First-principles data

We ran PBEsol on the band of the antisymmetric deformation of CH3 bonded to C (2 modes per cell) at the reacting site after the step O-H* + SiMe3(OEt) → O-SiMe2(OEt)* + CH4 on SiO₂ (amorphous, surface OH: 4.1 nm⁻²) (1.5 nm² surface cell) (remark: not checked against measurements; one small patch, and a learned potential made the glass; the product may have lower forms) and found that its infrared band strength per cell for out-of-plane polarisation is 2.2 km/mol.